Calculated properties

| formula | symmetry | system | functional | result |
|---|---|---|---|---|
| CdMgS₂ | No. 123 | - | LDA | volume 18.1 Å3/atom |
| La₃AsO₆ | No. 148 | - | SevenNet-l3i5 (machine-learned potential) | volume 17.0 Å3/atom |
| CdZn₂S₃ | No. 9 | - | HSE06 | volume 21.6 Å3/atom |
| Mg₇ZnSn₄ | No. 215 | same cell size and shape as Mg₇ZnGe₄ | PBEsol | lowest ω_opt(Γ) (< 0 if imaginary) 38.35 cm-1 |
| W2CuPd3 | Pmm2 | - | r2SCAN | density 14.40 g cm⁻³; average nearest-neighbor distance 2.640 Å; unit-cell parameter a 2.718 Å; lattice constant b 3.946 Å; cell parameter along the c axis 8.067 Å; average distance from the Cu site to its 12 nearest neighbors 2.712 Å |
| Ga₄TeSe₂S | No. 6 | - | rVV10 | calculated band-gap energy 0.34 eV |
| Ba4Mg4Cu3Ag | I4mm | - | PBEsol | polycrystalline P-wave velocity 2.683 km/s; speed of sound (shear waves, polycrystal) 1.430 km/s; Debye temperature from elastic wave velocities 155.4 K |
| SrPbF₆ | No. 148 | strained +2.25% in shear between [11̄00] and [112̄0] | r2SCAN | lowest ω_opt(Γ) (< 0 if imaginary) 38.17 cm-1; average ε∞ 1.958; long-wavelength index of refraction (isotropic average) 1.399 |
| PtSO₄ | No. 82 | - | B1WC | calculated minimum direct energy gap 3.471 eV |
| BaPbZnO₂Br₂ | No. 8 | - | r²SCAN+rVV10 | direction-averaged hole mass mh (harmonic mean) 1.559 mₑ |
| SrCaAu₂Sn₂ | No. 164 | - | HSE06 | lowest ω_opt(Γ) (< 0 if imaginary) 33.98 cm-1 |
| Cu₂Ga₂Se₃Te | No. 5 | - | rev-vdW-DF2 | volume 24.1 Å3/atom |